Computed values

Within DFT (r2SCAN), Pb on B's site in BN [F-43m] is found to have a distance from the Pb atom to its nearest neighbour, N (charge +1) of 1.93 Å and a displacement of the Pb atom from the lattice site (charge +1) of 0.01 Å.
The reaction Hf-O + H2 → Hf-H + H-O of one molecule with one Hf-O bond in amorphous-phase HfAl2O5 (for one 2 Å Hf–O linkage taken as typical, its attacked Hf having 7 bonds to O and its outgoing O having 1 to Al and 2 to Hf, at 103° and 121° to the linkage) was studied in transition-state theory on r²SCAN+rVV10 (remark: not checked against measurements; a learned potential made the glass; may be several orders of magnitude too high; the search is unsure in glasses with a metal; includes the molecule's move from another atom, where it may react more easily; the attacked bond doesn't fully break; no tunnelling or back reaction), where its log10 of the rate constant in s⁻¹ (once the molecule is beside the bond, 25 °C) equals -11.0.
Within RPBE on r²SCAN geometries, Hf migration by the vacancy mechanism in TiSi [Pnma] (on Ti's site, paired with a vacancy of Ti, axes b < c < a) (remark: the same calculation in r2SCAN missed its lab check) is found to have an activation energy of diffusion at a fixed vacancy concentration of 3.21 eV.
the third transition state in the aqueous cleavage of the Si-N bond of SiF3-NHSi(OH)3 (a cluster model of silicon nitride) by F⁻ (3 further explicit waters, etchant at 1 mol/L, associative path; at this point: 2 H transfers) was studied in B3LYP-D4/C-PCM, where its Si-N distance (bond to the leaving group) equals 1.888 Å and its magnitude of the imaginary frequency equals 1058 cm-1.
the protonolysis reaction Ti(OH)2I2(g) + H2O(g) → Ti(OH)3I(g) + HI(g) was studied in transition-state theory with Eckart tunneling on r²SCAN-D4//ωB97X-D3(BJ) (remark: the same calculation in ωB97M-V missed its lab check on rates), where its log10 of the rate constant in cm³ molecule⁻¹ s⁻¹ (100 °C, high-pressure limit) equals -14.6, its log10 of the rate constant in cm³ molecule⁻¹ s⁻¹ (200 °C, high-pressure limit) equals -14.4, its log10 of the rate constant in cm³ molecule⁻¹ s⁻¹ (300 °C, high-pressure limit) equals -14.2 and its log10 of the rate constant in cm³ molecule⁻¹ s⁻¹ (400 °C, high-pressure limit) equals -14.0.
Within HSE06 on r²SCAN+rVV10 geometries, Ca,Nb-codoped polar orthorhombic ZrO2 (Pca2₁) with 6.25% Ca and 12.5% Nb on the cation sites (stress-free cell, one SQS of composition Zr26Nb4Ca2O64, uniform +P to -P reversal, polar ↔ spacer layers) is found to have a computed band gap (at the transition state) of 4.54 eV.
Within HSE06 on r²SCAN geometries, ZnTe (F-43m) with Cl on 6.25% of the Te sites (1.1×10²¹ cm⁻³) (periodic array of neutral dopants, at the undoped r2SCAN+rVV10 lattice, no spin-orbit coupling) (remark: this method missed its lab check; the sampled k-points may miss some valleys) is found to have a rise of the absorption edge (undoped host with as many electrons in jellium) of 0.785 eV, an optical effective mass (undoped host with as many electrons in jellium) of 0.275 m_e and a unscreened plasma energy (undoped host with as many electrons in jellium) of 2.36 eV.
SnSSe (Se-Sn-S upward) on PtSe2, AbC AcB stacked heterobilayer (bottom-up stacking notation, uppercase anions, strained into a commensurate 1×1 cell) was studied in optB86b-vdW (remark: not checked against measurements), where its valence band maximum relative to the vacuum above equals -5.859 eV and its conduction band minimum relative to the vacuum above equals -5.607 eV.
Within DFT (r2SCAN), a Zn atom (bonded to 4 O; 3.44 Å from the defect) at interstitial H (charge +1; as a hydroxyl; nearest metals Ga at 2.4 Å, Zn at 2.6 Å, Ga at 2.7 Å, Ga at 3.3 Å and In at 3.4 Å) in amorphous indium gallium zinc oxide with an atomic ratio of In:Ga:Zn = 1:2:1 (remark: not checked against measurements; a learned potential made the glass; without the cell's charged background, about 0.2 eV higher per unit of positive charge; with the core hole its sign may differ) is found to have an initial-state Zn 1s binding-energy shift (relative to its element's mean in the defect-free film) of 0.45 eV and an initial-state Zn 1s binding-energy shift (relative to the same atom without the defect) of 0.13 eV.
Interstitial Cl in ScAl7N8 [Cm] (an ordered alloy) was studied in DFT (r2SCAN), where its Bader charge of the Cl atom (defect charge +1) equals -0.34 e.
SnO2 [P42/mnm] (rutile-type structure, in tension along [100], other stresses relaxed) was studied in DFT (r2SCAN), where its transverse strain (along [010], at 15% tensile strain) equals -7.9 %, its transverse strain (along [010], at 17.5% tensile strain) equals -8.9 %, its transverse strain (along [010], at 20% tensile strain) equals -9.7 % and its transverse strain (along [010], at 22.5% tensile strain) equals -10.4 %.
the reaction Ni(C2H5)Cl* + H* → NiCl* + C2H6* on Al-terminated NiAl(100) was studied in harmonic transition-state theory on RPBE//rev-vdW-DF2, where its log10 of the forward rate constant in s⁻¹ (200 °C, per site at unit coverages) equals 3.8, its log10 of the forward rate constant in s⁻¹ (300 °C, per site at unit coverages) equals 5.5, its log10 of the forward rate constant in s⁻¹ (400 °C, per site at unit coverages) equals 6.7 and its log10 of the backward rate constant in s⁻¹ (300 °C, per site at unit coverages) equals 4.1.
Within DFT (r2SCAN), the Na-Cu pair (NaZn–CuZn) in zinc oxide (most favourable atomic arrangement for each defect charge) (remark: not checked against measurements) is found to have a transition level above valence band (0/-1) of 0.46 eV, a pressure coefficient of the transition level's height above the valence band (0/-1) of -1 meV/GPa and a pressure coefficient of the transition level's depth below the conduction band (0/-1) of 11 meV/GPa.
Within r²SCAN ΔSCF on r²SCAN+rVV10 geometries, a surface O atom (bonded to H and 3 In; donating an H bond to F; 0.9 Å below the adsorbate-free surface's top heavy atom) beside reacted HF (split into F (on In) and H (on O)) on hydroxylated bixbyite In2O3(111) surface with 3.4 bridging OH groups per nm² (adsorbed at a surface density of 0.56 × 10¹⁴ per cm²) (remark: its lab check passed, but had no case like this; other products may be lower) is found to have a core-level O 1s binding energy (from the vacuum level of the adsorbate-free surface, calibrated to one measured line) of 536.15 eV, a core-level O 1s binding-energy shift (relative to the substrate's own line) of 2.28 eV, an initial-state part of the O 1s shift (relative to the substrate's own line) of 1.30 eV and a final-state (screening) part of the O 1s shift (relative to the substrate's own line) of 0.98 eV.
Within BEEF-vdW on rev-vdW-DF2 geometries, an ordered monolayer of the amine C8H19N (R-NH2 → RNH2*, R = octyl) on pristine RuAl(110) (remark: not checked against measurements; r2SCAN+rVV10's magnetism here may be an artefact; a small difference, which magnifies errors) is found to have a reaction energy per added molecule (on going from 3.19 to 3.99 per nm², negative if favourable) of -0.7 eV and a reaction energy per added molecule (on going from 3.99 to 5.32 per nm², negative if favourable) of -1.0 eV.
Al diffusion along the coincidence interface of Cu(111) with bcc Ta(110) (surface cell ratio 14:10, misorientation 10.2°, Ta strain ε1 = 3.1%, ε2 = -2.7%) was studied in DFT (r2SCAN) (remark: this method missed its lab check; an idealized interface), where its segregation energy from its most stable site in bulk Cu (negative if bound) equals -0.10 eV.
Within DFT (r2SCAN), a Ga atom (with a share of the trapped electrons; neighbours O at 1.90, 2.07 and 2.23 Å; nearest metal Ga at 2.99 Å; 1.5 Å from the defect) at an O vacancy (charge 0; the missing O was bonded to 3 Ga; nearest metals Ga at 1.5 Å, Ga at 2.0 Å, Ga at 2.1 Å, In at 3.5 Å and Ga at 3.7 Å) in amorphous In-Ga oxide (In:Ga = 1:5) (remark: a learned potential made the glass) is found to have a gain of s electrons in the atom's sphere (relative to the same atom without the defect) of 0.22.
Within PW6B95-D3(BJ)//ωB97X-D3(BJ), the reactant adduct in the vapor-phase protolysis step TaF4I + HI → TaF3I2 + HF (S = 0) (remark: not checked against measurements) is found to have an enthalpy at 298 K relative to the separated reactants of -22.0 kJ/mol.
Within PBEsol ΔSCF on r²SCAN+rVV10 geometries, a C atom (bonded to N and 3 C) of intact adsorbed tBuNH2 on (-111)-oriented monoclinic HfO2 after surface hydroxylation (2.3 × 10¹⁴ terminal and 2.3 × 10¹⁴ bridging OH groups/cm²) (adsorbed at a surface density of 0.76 × 10¹⁴ per cm²) (remark: not checked against measurements) is found to have a core-level C 1s binding-energy shift (relative to C bonded to N and 3 C in gaseous tBuNH2) of -0.27 eV.
a single In atom adsorbed on clean MgO(100) was studied in transition-state theory on PBEsol with r²SCAN+rVV10's prefactor (remark: the same calculation in r2SCAN+rVV10 missed its lab check on barriers; only a scale, as the barrier is under 3 kT), where its rate per path of hopping in the easiest direction (25 °C) equals 3.8e+11 s⁻¹, its rate per path of hopping in the easiest direction (100 °C) equals 4.4e+11 s⁻¹, its rate per path of hopping in the easiest direction (250 °C) equals 5.2e+11 s⁻¹ and its rate per path of hopping in the easiest direction (400 °C) equals 5.8e+11 s⁻¹.
Within LAK on r²SCAN geometries, an In atom (bonded to 6 O; 3.38 Å from the defect) at an O vacancy holding two H (charge +2; as one H on metal and a hydroxyl; the missing O was bonded to 3 In and 1 Zn; nearest metals In at 2.0 Å, Zn at 2.3 Å, In at 2.4 Å, In at 2.8 Å and Zn at 2.8 Å) in amorphous indium gallium zinc oxide with an atomic ratio of In:Ga:Zn = 2:1:3 (remark: such values missed their lab check, which had only other elements; a learned potential made the glass) is found to have a quadrupole coupling C_Q of ¹¹⁵In of -230 MHz.
hafnium disilicide [Cmcm] (C49 structure with c < a < b, stretched along [010], all other stresses fully relaxed) was studied in DFT (r2SCAN), where its true tensile stress (at 15% tensile strain) equals 17.1 GPa, its true tensile stress (at 17.5% tensile strain) equals 18.3 GPa, its true tensile stress (at 20% tensile strain) equals 18.7 GPa, its true tensile stress (at 22.5% tensile strain) equals 18.6 GPa, its true tensile stress (at 25% tensile strain) equals 18.5 GPa and its true tensile stress (at 27.5% tensile strain) equals 18.7 GPa.
the gas-phase reaction MoOBr4 + NH3 → MoOBr3(NH2) + HBr was studied in transition-state theory on ωB97M(2)//ωB97M-V (remark: not checked against measurements; the program warned about an electronic state; the barrier from the reactants' complex may be much higher), where its log10 of the rate per molecule in s⁻¹ under 100 Pa of the co-reactant (300 °C) equals -2.8 and its log10 of the rate per molecule in s⁻¹ under 100 Pa of the co-reactant (400 °C) equals -2.1.
The removal of one surface atom as GeBr(g) on mixed H/Br-terminated Ge(111), made from the one-H-per-top-Ge-atom surface by replacing 4.8 H per nm² with Br (1.25 nm² slab cell) was studied in r²SCAN+rVV10 (remark: not checked against measurements; an upper bound), where its removal energy (at the easiest site found, with any ligands taken from the surface) equals 4.91 eV.
The W-F pair (WHf–FO) in ordered Hf0.5Zr0.5O2 [Pc] (polar orthorhombic phase, Hf and Zr in alternate (001) planes, charge +1, spin 1, on the O site with 2 Hf and 1 Zr at a mean 2.11 Å, about C1 symmetry, nucleus: Hf with 7 O at 2.03 to 2.24 Å, 3.42 Å from the atom with the most spin) was studied in DD-PBE0 on HSE06 geometries, where its net spin on the atom (in its Voronoi cell) equals 0.004 electrons.
the reaction H2O* → OH* + H* on Ir(111) precovered with 1.9 (MeCp) per nm² (1.61 nm² cell) was studied in harmonic transition-state theory on r²SCAN+rVV10//rev-vdW-DF2 (remark: the same calculation in rev-vdW-DF2 missed its lab check on clean surfaces' barriers), where its log10 of the forward rate constant in s⁻¹ (200 °C) equals 5.5, its log10 of the forward rate constant in s⁻¹ (300 °C) equals 6.4, its log10 of the forward rate constant in s⁻¹ (400 °C) equals 7.1 and its log10 of the backward rate constant in s⁻¹ (300 °C, per site at unit coverages) equals 7.1.
Within hybrid DFT (HSE06), Al substituting for Hf in a stack of amorphous HfO2 sandwiched between TiN(001) electrodes (8.6×10¹³/cm² at interface 1, 3.2 Å from the electrode's outer plane in a-HfO2, bonded to 1 N + 5 O) (remark: one site in one model; the defect moves or rebonds away from this site; includes a wider rearrangement of the stack; a hybrid's energy for a metal is a doubtful reference; not checked against measurements) is found to have a formation energy at the electrode's Fermi level (against fcc Al and hcp Hf) of 1.10 eV.
Within r²SCAN+rVV10, Sn(NMe2)4 adsorbed on GaN(0001), with NH2 on three in four of the top Ga atoms and NH3 on the rest (0.95 intact molecules per nm²) (remark: the slab has an unscreened polarization field) is found to have a shortest nonbonded distance from adsorbate H to surface H of 2.26 Å, a largest change in Sn-N bond length on adsorption of 0.027 Å and a largest change in C-N bond length on adsorption of 0.011 Å.
The nearest metal to an H on metal at an O vacancy holding one H (charge -1; with two electrons trapped on metals) in indium zinc oxide (amorphous, 1 In per 1 Zn) was studied in HSE06 on r²SCAN geometries (remark: such values missed their lab check, which had only other elements; a learned potential made the glass; most sites may ionize in a larger cell; some sites aren't minima in HSE06; most sites are probably less stable than at charge +1), where its size of the quadrupole coupling C_Q of ¹¹⁵In (mean over 5 sites where that is In) equals 263 MHz, its size of the quadrupole coupling C_Q of ¹¹⁵In (lowest of 5 sites where that is In) equals 136 MHz, its size of the quadrupole coupling C_Q of ¹¹⁵In (highest of 5 sites where that is In) equals 518 MHz and its scatter (1σ) of the size of the quadrupole coupling C_Q of ¹¹⁵In (over 5 sites where that is In) equals 151 MHz.
Within DFT (r2SCAN), K at the Zr position (KZr) in orthorhombic lead zirconate (remark: a lower state may be missing) is found to have a unpaired electrons (charge 0) of 1.
an intermediate of the gas-phase reaction Mo(N(CH3)2)4 + cyclo[OSiH2OSiH2] → Mo(OSiH2OSiH2N(CH3)2)(N(CH3)2)3 (singlet, with both the old and the new bonds; second reactant: a molecular model of a siloxane ring of two Si; surface modeled: silica) was studied in PW6B95-D3(BJ)//ωB97X-D3(BJ) (ωB97X-V for some structures) (remark: not checked against measurements), where its enthalpy at 298 K relative to the separated reactants equals -86.6 kJ/mol.
Within DFT (r2SCAN), a Ga atom (bonded to 4 O; 2.39 Å from the defect) at an O vacancy holding two H (charge +2; as one H on metal and a hydroxyl; the missing O was bonded to 4 Zn; nearest metals Zn at 1.8 Å, Zn at 2.1 Å, Zn at 2.7 Å, Zn at 2.9 Å and Ga at 3.5 Å) in amorphous indium gallium zinc oxide with an atomic ratio of In:Ga:Zn = 1:3:6 (remark: such values missed their lab check; a learned potential made the glass) is found to have a quadrupole coupling C_Q of ⁷¹Ga of 25.0 MHz and a field-gradient asymmetry η of 0.56.